A (110) slab of yttrium rhodium telluride YRhTe (space group F$\bar{4}$3m, cubic) was studied in r2SCAN+rVV10, where its ionization energy equals 3.36 eV.
strontium orthostannate (space group P4$_{2}$/ncm, tetragonal) was studied in DFT (r2SCAN), where its volumetric mass density equals 5.71 g/cm³, its energy relative to competing phases equals -11 meV per atom and its cohesive energy of the solid equals 5.24 eV atom⁻¹.
La$_{3}$Al$_{5}$O$_{12}$ garnet was studied in DFT (r2SCAN), where its r2SCAN-BTE κ$_{l}$ ∥ a at 300 K equals 7.77 W m-1 K-1, its lattice thermal cond. κ$_{latt}$ ∥ b (T = 300 K, r2SCAN, Boltzmann eq.) equals 7.77 W m-1 K-1, its c-axis lattice thermal conductivity at 300 K from the Boltzmann transport equation with r2SCAN equals 7.77 W m-1 K-1, its cutoff MFP giving half of the total lattice thermal conductivity at 300 K by the BTE with the r2SCAN meta-GGA equals 183.0 nm, its average lattice thermal conductivity κ$_{L}$ at 300 K without isotope scattering (Boltzmann transport equation, r2SCAN) equals 8.05 W m-1 K-1 and its r2SCAN BTE 4ph share of heat-carrying phonon scattering at T = 300 K equals 2.5 %.
Zn$_{4}$SbTe$_{2}$I (space group I$\bar{4}$2m, tetragonal) (temperature: 900, bands: hse06, carriers: electrons, doping: 19) was studied in phonons at Γ and the response to a field (r2SCAN), where its static dielectric constant ε$_{s}$ (AMSET input) equals 11.6 and its effective polar-optical-phonon (POP) energy equals 17 meV.
Within r2SCAN+rVV10, Ca$_{2}$Ge$_{3}$F$_{15}$ (space group P1, triclinic) is found to have a magnetization M of 0.00 Bohr magnetons per atom.
Within HSE06, with r2SCAN's spin-orbit correction, the barium zinc selenide BaZn$_{2}$Se$_{3}$ (space group Pmn2$_{1}$, orthorhombic) (wavelength: 355, thickness: 2000, diameter: 80, bias: 5, gap: HSE06, bands: semilocal) is found to have a calculated photodiode band gap of 2.36 eV.
Within DFT (r2SCAN), Fe$_{6}$GeTe$_{6}$S$_{2}$ (space group C222, orthorhombic) is found to have a ΔE$_{f}$ of -0.21 eV atom⁻¹.
Within DFT (r2SCAN), intermetallic Cu$_{6}$AgZn$_{6}$ (space group I4/mmm, tetragonal) is found to have a magnetization M of 0.00 Bohr magnetons per atom.